Computed values

Q: What does PBEsol give for Fe2Al(100) (space group I4/mmm) (t_film = 5.7 Å)?
A: The magnetic moment is 1.54 μ_B/atom.

Task: estimate the r²SCAN-L result for FeCoPt2O6 (space group Cmmm).
Answer: magnetic moment 0.50 μ_B/atom

Task: estimate the WC result for PuCu2Si2(100) (space group I4/mmm) (t_film = 7.9 Å) (remark: not the ground state).
Answer: magnetic moment 1.08 μ_B/atom

Q: What does HSE06 give for the (001) surface of Fe2Pd7 (space group Fmmm) (11.6 Å film)?
A: The magnetic moment is 1.06 μ_B/atom.

Task: estimate the vdW-DF-cx result for a two-dimensional crystal of HgIrCl6 (space group C2) (1-layer-thick film).
Answer: magnetic moment 0.12 μ_B/atom

Q: What does PBEsol give for CoNiCu6 (space group P3m1)?
A: The magnetic moment is 0.18 μ_B/atom.

Q: What does r²SCAN give for Fe3Co3Pt (space group I4mm) (remark: doubtful: the cells may differ in a second way, such as a distortion that only some of them made, so their differences needn't come from the stated change)?
A: The magnetic moment is 2.13 μ_B/atom.

Q: What does BEEF-vdW give for Mn3NiSn8 (space group P422) (remark: not the ground state)?
A: The magnetic moment is 0.73 μ_B/atom.

Task: estimate the r²SCAN+rVV10 result for FeNiZn2(110) (space group P4/mmm) (t_film = 5.5 Å).
Answer: magnetic moment 0.64 μ_B/atom

Q: What does r²SCAN give for Co3Si(001) (space group Cmcm) (t_film = 3.6 Å)?
A: The magnetic moment is 1.32 μ_B/atom.

Q: What does LDA give for V3Se2S2 (space group Cm)?
A: The magnetic moment is 0.28 μ_B/atom.

Task: estimate the r²SCAN+rVV10 result for NbMn2S6 (space group C2/m).
Answer: magnetic moment 0.58 μ_B/atom

Task: estimate the PBEsol result for Mn8Si(110) (space group I4/mmm) (t_film = 20.8 Å) (remark: doubtful).
Answer: magnetic moment 0.07 μ_B/atom

Q: What does HSE03 give for MnCo3Fe6Ni6 (space group I4mm)?
A: The magnetic moment is 2.02 μ_B/atom.

Task: estimate the r²SCAN result for NbMnAs(10-10) (space group P-62m) (t_film = 16.7 Å) (remark: not the ground state).
Answer: magnetic moment 1.13 μ_B/atom

Q: What does HSE12 give for Pt5NiCu4 (space group P4/mmm)?
A: The magnetic moment is 0.16 μ_B/atom.